| formula | symmetry | system | method | result |
|---|---|---|---|---|
| MnP-type platinum monogermanide(110) surface | - | thickness t = 6.2 Å | r²SCAN | density of states within about 0.2 eV of the Fermi level 0.360 states/eV per atom |
| Zr2PtSi2 | P4/mbm | (100) surface, 12.7 Å film | LDA | density of states within about 0.2 eV of the Fermi level 0.548 states/eV per atom |
| WFe2Al(110) surface | #123 | thickness t = 16.1 Å | GGA-PBEsol | density of states within about 0.2 eV of the Fermi level 0.722 states/eV per atom |
| SrMgLaIn(110) surface | #99 | thickness t = 8.4 Å | r2SCAN+SOC | density of states within about 0.2 eV of the Fermi level 0.809 states/eV per atom |
| B2 VRu | Pm-3m | (110) surface, 16.8 Å film | HSE | density of states within about 0.2 eV of the Fermi level 0.981 states/eV per atom |
| Zr4Ag | I4/mmm | (101) surface, 9.4 Å film | GGA-PBEsol | density of states within about 0.2 eV of the Fermi level 1.266 states/eV per atom |
| NbCo6Al5(010) surface | #65 | thickness t = 12.2 Å | GGA-PBEsol | density of states within about 0.2 eV of the Fermi level 0.602 states/eV per atom; largest spin moment on one atom 0.000 μB |
| Heusler TiCu2Al | - | - | HSE | density of states within about 0.2 eV of the Fermi level 0.326 states/eV per atom; mean Fermi velocity 6.563 10⁵ m/s |